Compound, System, Functional, Remark, Result
"CuI(ads) on θ-CuAl2(001) (Al-term., 6.8 CH3/nm² preadsorbed)", 1.46 nm² of surface per periodic cell, RPBE//rev-vdW-DF2, "the same calculation in rev-vdW-DF2 missed its lab check on clean surfaces; the surface itself rearranges; the layer rearranges into a higher form than its reference, and a lower one may exist", Ead (negative = bound) -1.82 eV; change in E_ads with respect to the pristine surface (positive = less strongly bound) 0.74 eV
AsH3 on hydroxylated β-Ga2O3(010) (5.8 terminal and 5.8 bridging OH per nm²), "intact molecule, surface coverage 0.73 nm^-2", rev-vdW-DF2//r²SCAN+rVV10, not checked against measurements, "energy of adsorption, negative when adsorption is favorable -0.30 eV"
CH3CH(CH3)OH adsorbed on Mo(110) precovered with 2.3 (EtCp) per nm², 1.75 nm² cell, RPBE//rev-vdW-DF2, the same calculation in rev-vdW-DF2 missed its lab check on clean surfaces, Ead (negative = bound) 0.45 eV
SiH3(NiPr2) on an a-HfO2 slab with a surface density of 6.7 F per nm², "intact molecule, surface coverage 0.84 nm^-2", ωB97M-V//r²SCAN+rVV10, "not checked against measurements; one small patch, and a learned potential made the glass; the surface is metastable, as it has a lower form", "energy of adsorption, negative when adsorption is favorable -1.34 eV"